crystal; system; method; remark; result
CH3 adsorbed on Ru(10-15) precovered with 7.4 CH3 per nm²; 1.35 nm² cell; rev-vdW-DF2; -; "total net Bader charge summed over the adsorbate atoms -0.29 e; Δφ on adsorption 0.02 eV; wavenumber of the stiffest harmonic adsorbate mode 3001 cm⁻¹"
ZrCp(NMe2)3 adsorbed on bare wurtzite ZnO(10-10); molecular adsorption, coverage 0.54 nm⁻²; r²SCAN+rVV10; partly dissociated, with a bond stretched by over 18%; "q_ads (Bader, net) 0.23 e; adsorbate-induced shift of the vacuum level -0.78 eV"
N₂ on NH-precovered Mo(321) (12.6 NH/nm²); periodic surface cell of 1.11 square nanometres; rev-vdW-DF2; -; "total net Bader charge summed over the adsorbate atoms -0.40 e; Δφ on adsorption 0.30 eV; wavenumber of the stiffest harmonic adsorbate mode 2021 cm⁻¹"
Ni(PF₃)₃ adspecies on the Al termination of NiAl(100); -; rev-vdW-DF2; some starts fell apart, so it may be short-lived; "total net Bader charge summed over the adsorbate atoms -1.39 e; adsorbate-induced work function change, one adsorbate per 1.49 nm² 0.02 eV; wavenumber of the stiffest harmonic adsorbate mode 849 cm⁻¹"
MoOCl adsorbate on the silicon-terminated (110) face of Mo₃Si already covered by 14.8 additional silicon atoms per square nanometer; periodic surface cell of 1.35 square nanometres; rev-vdW-DF2; "an adsorbed state may be short-lived; the layer has a lower arrangement that the search missed"; "total net Bader charge summed over the adsorbate atoms -1.10 e; Δφ on adsorption 0.56 eV; wavenumber of the stiffest harmonic adsorbate mode 703 cm⁻¹"
adsorbed H atom on δ-phase Ni₂Si(100) (setting b < a < c) with Ni termination and a precoverage of 6.7 I per nm²; periodic surface cell of 1.05 square nanometres; rev-vdW-DF2; -; "total net Bader charge summed over the adsorbate atoms -0.17 e; Δφ on adsorption 0.04 eV; wavenumber of the stiffest harmonic adsorbate mode 1475 cm⁻¹"
Ir(hfac)(CO)2 adsorbed on Ir(111) precovered with 7.4 Si per nm²; 1.61 nm² cell, hfac: hexafluoroacetylacetonate; rev-vdW-DF2; the surface itself rearranges; "total net Bader charge summed over the adsorbate atoms -2.58 e; Δφ on adsorption 0.07 eV; wavenumber of the stiffest harmonic adsorbate mode 2954 cm⁻¹"
CH₃CNHCH on Co/Si-terminated CoSi₂(110); -; rev-vdW-DF2; -; "total net Bader charge summed over the adsorbate atoms -1.28 e; adsorbate-induced work function change, one adsorbate per 1.21 nm² -0.98 eV; wavenumber of the stiffest harmonic adsorbate mode 3335 cm⁻¹"